Calculated properties

## tetragonal LaIrPtSn$_{2}$ intermetallic in P4/nmm, no. 129, 119Sn Mössbauer spectrum
DFT-r2SCAN results
mean isomer shift against CaSnO3 or SnO2: 1.57 mm/s

## tetragonal Y$_{2}$Pd$_{3}$AuSn$_{4}$ intermetallic in P$\bar{4}$m2, no. 115, 119Sn Mössbauer spectrum
DFT-r2SCAN results
mean isomer shift against CaSnO3 or SnO2: 1.65 mm/s

## La2Pd4Sn3Bi in P-4m2, 119Sn Mössbauer spectrum
DFT-r2SCAN results
mean isomer shift against CaSnO3 or SnO2: 1.80 mm/s

## La2InSn5 in Pbam, 119Sn Mössbauer spectrum
DFT-r2SCAN results
mean isomer shift against CaSnO3 or SnO2: 2.46 mm/s

## tetragonal lanthanum nickel tin antimonide La$_{2}$Ni$_{4}$Sn$_{3}$Sb in P$\bar{4}$m2, no. 115, 119Sn Mössbauer spectrum
DFT-r2SCAN results
mean isomer shift against CaSnO3 or SnO2: 1.74 mm/s

## orthorhombic La$_{2}$Cd$_{3}$Sn$_{3}$ intermetallic in Pmmm, no. 47, 119Sn Mössbauer spectrum
DFT-r2SCAN results
mean isomer shift against CaSnO3 or SnO2: 2.33 mm/s

## La2Sn3 in P4/mbm, 119Sn Mössbauer spectrum
DFT-r2SCAN results
mean isomer shift against CaSnO3 or SnO2: 2.23 mm/s

## trigonal scandium zirconium tin nitride Sc$_{3}$ZrSn$_{2}$N$_{2}$ in P3m1, no. 156, 119Sn Mössbauer spectrum
DFT-r2SCAN results
mean isomer shift against CaSnO3 or SnO2: 2.11 mm/s

## orthorhombic La$_{3}$GaSn$_{2}$ intermetallic in Pnma, no. 62, 119Sn Mössbauer spectrum
DFT-r2SCAN results
mean isomer shift against CaSnO3 or SnO2: 1.90 mm/s

## orthorhombic Nb$_{12}$WSn$_{3}$ intermetallic in Pmmm, no. 47, 119Sn Mössbauer spectrum
DFT-r2SCAN results
mean isomer shift against CaSnO3 or SnO2: 1.42 mm/s

## monoclinic Li$_{4}$Ba$_{3}$Sn$_{8}$ intermetallic in C2/m, no. 12, 119Sn Mössbauer spectrum
DFT-r2SCAN results
mean isomer shift against CaSnO3 or SnO2: 2.17 mm/s

## hexagonal TiCo$_{6}$Sn$_{6}$ intermetallic in P6/mmm, no. 191, 119Sn Mössbauer spectrum
DFT-r2SCAN results
mean isomer shift against CaSnO3 or SnO2: 1.65 mm/s

## tetragonal calcium platinum tin antimonide Ca$_{2}$Pt$_{4}$Sn$_{3}$Sb in P$\bar{4}$m2, no. 115, 119Sn Mössbauer spectrum
DFT-r2SCAN results
mean isomer shift against CaSnO3 or SnO2: 1.68 mm/s

## monoclinic Y$_{2}$AuSn$_{2}$ intermetallic in C2/m, no. 12, 119Sn Mössbauer spectrum
DFT-r2SCAN results
mean isomer shift against CaSnO3 or SnO2: 1.81 mm/s

## tetragonal La$_{2}$MgAu$_{4}$Sn$_{3}$ intermetallic in P$\bar{4}$m2, no. 115, 119Sn Mössbauer spectrum
DFT-r2SCAN results
mean isomer shift against CaSnO3 or SnO2: 1.70 mm/s

## monoclinic Sn$_{4}$BiSbTe$_{2}$ in P2/m, no. 10, 119Sn Mössbauer spectrum
r2SCAN+rVV10 results
mean isomer shift against CaSnO3 or SnO2: 2.91 mm/s